{"formula": "Cu2MgSiSSe3", "sg": "Cm, No. 8", "xc": "PET-OMat-S+D3(BJ) (machine-learned potential)", "isotropic shear modulus μ (Hill approximation) [GPa]": 24.62, "E_VRH [GPa]": 66.26, "Voigt-Reuss-Hill Poisson ratio ν_VRH": 0.346, "polycrystalline longitudinal sound velocity [km/s]": 4.810, "speed of sound (shear waves, polycrystal) [km/s]": 2.336, "elastic-constant Debye temperature T_D [K]": 284.9}